Simulation summary

Q: What does PBEsol on HSE06 geometries give for Ni incorporated on the Zr sublattice (Ni_Zr) in baddeleyite (zirconium(IV) oxide) (charge +2, spin 1, about C1 symmetry, nucleus: Ni with 6 O at 1.84 to 2.00 Å, part of the defect, 1.92 Å from the atom with the most spin) (remark: transition-metal guests' couplings missed their lab check; a lower, rearranged state exists; the orbital term is left out, and may be large)?
A: The ⁶¹Ni anisotropic hyperfine interaction constant b (A∥ = a + 2b) is 2.18 MHz.

Q: What does LC-ωPBE-D3(BJ)/SMD//B3LYP-D4 give for the wet-etch step in which aqueous HF2⁻ and NH4⁺ together break the Si-Ge bond of the SiGe model SiH(GeH3)2-GeH3 (3 additional explicit water molecules, 1 M preassociated etchant, associative pathway) (remark: this method missed its lab check; no saddle was found, so a constrained structure stands in for it; in ωB97M-V/SMD it lies below a neighboring minimum, so is no barrier from that side)?
A: The free energy of the second transition state (Si–Ge bond breaking and hydrogen transfer) with respect to the isolated reactants at 25 °C is 107.1 kJ mol⁻¹.

Q: What does r2SCAN give for decohesion at a (111) layer of tin atoms substituting for iridium in iridium (Fm-3m, no. 225) (Sn coverage 3.91 atoms nm⁻² or 1 per 4 primitive 1×1 cells, no net cell charge, cleavage through a 2.22 Å interlayer gap)?
A: The unrelaxed cleavage energy at full separation is 4.349 J/m^2.

Q: What does r2SCAN give for niobium(III) nitride (Fm-3m, no. 225) (stretched along [111] with all other stress components relaxed to a constant 2 GPa hydrostatic tension, stress and strain in excess of their hydrostatic values) (remark: in r2SCAN the structure is unstable, or nearly so, even before it's strained)?
A: The transverse strain along [1-10] at 60% tensile strain is -9.1 %.

Q: What does ωB97M-V//ωB97X-D3(BJ) give for the gas-phase dissociation MnCp(CO)(PH3) → MnCp(PH3) + CO (remark: not checked against measurements; a ground state's spin is unsure)?
A: The bond cleavage energy at 0 K is 1.06 eV.

Q: What does HSE06 give for Ga_As near the Al2O3/In0.5Ga0.5As(001) heterointerface on the cation-terminated face (cation-terminated In0.5Ga0.5As(001)/Al2O3, lower face, interface 2, 4.7 Å inside the In0.5Ga0.5As, 2 Ga + 2 In site coordination) (remark: one site in one model; one charge is only metastable; this method missed its lab check)?
A: The defect level above the In0.5Ga0.5As VBM for a change of charge from -1 to -2 with atoms frozen in the initial-state geometry is 0.97 eV, the E_relax after vertical transition (-1 → -2) is 0.25 eV, the defect level above the In0.5Ga0.5As VBM for a change of charge from -2 to -1 with atoms frozen in the initial-state geometry is 0.49 eV, the E_relax after vertical transition (-2 → -1) is 0.23 eV and the configuration coordinate displacement ΔQ for the -1/-2 transition is 3.0 amu^½ Å.

Task: estimate the ωB97M-V//ωB97X-D3(BJ) result for ligand exchange between Ta(CH3)3Cl2 and SiH3N(CH3)2 to give Ta(N(CH3)2)(CH3)3Cl and SiH3Cl in the gas phase (remark: not checked against measurements).
Answer: enthalpy of reaction at 298 K 21.3 kJ mol⁻¹, molar Gibbs energy change on reaction at 100 °C and a pressure of 1 bar 24.9 kJ mol⁻¹, molar Gibbs energy change on reaction at 200 °C and a pressure of 1 bar 25.7 kJ mol⁻¹, molar Gibbs energy change on reaction at 300 °C and a pressure of 1 bar 26.5 kJ mol⁻¹ and molar Gibbs energy change on reaction at 400 °C and a pressure of 1 bar 27.2 kJ mol⁻¹

Q: What does optB88-vdW//rev-vdW-DF2 give for Mo(CO)3(ads) → Mo(CO)2(ads) + CO(ads) on Mo5Si3(110) with Si termination (remark: the same calculation in rev-vdW-DF2 missed its lab check; the saddle has no imaginary mode on a rigid slab; the barrier may be too low, as DFT didn't follow the whole path)?
A: The forward barrier Ea,fwd, referenced to the adsorbed reactant is 1.59 eV.

Task: estimate the PW6B95-D3(BJ)//ωB97X-D3(BJ) result for the gas-phase protolysis MoHCp(CO)3 + HCl → MoCpCl(CO)3 + H2 (remark: the same calculation in ωB97M-V missed its lab check on activation energies).
Answer: enthalpic barrier at 298 K from infinitely separated reactants along the singlet reaction path 133.4 kJ mol⁻¹

Task: estimate the B3LYP-D4/C-PCM result for the first transition state (TS1) along the pathway by which HF breaks the Hf–O bond of Hf(OH)3-OHf(OH)3 (a cluster representing HfO2) in water (2 further explicit waters, etchant at 1 mol/L, a path on which the metal first binds the new group; at this point: Hf-F forms and H transfer).
Answer: interatomic distance r(Hf-O) for the bond to the departing group 2.140 Å, abs(ν_imag) 68 cm^-1, forming Hf–F bond distance 3.214 Å and angle between the forming bond and the leaving-group bond 71 degrees

Task: estimate the HSE06 result for O_i near the a-ZrO2/a-Al2O3 interface (5.3 Å into the amorphous ZrO2 from interface 1, bonded to 1 O + 2 Zr at charge +2, bonded to 3 Zr at charge -2, Fermi level at the VBM of amorphous ZrO2, against O2 molecules) (remark: one site in one model; the defect moves or rebonds away from this site; not checked against measurements).
Answer: E_form(q = +2) -1.62 eV

Q: What does r2SCAN give for cleavage along the (100) plane of CuPd (Pm-3m, no. 221) (interlayer spacing 1.49 Å at the cut, Cu termination on one face and Pd on the other)?
A: The dangling-bond density of the as-cut surface is 67.6 per nm² and the P-wave modulus perpendicular to the plane is 199 GPa.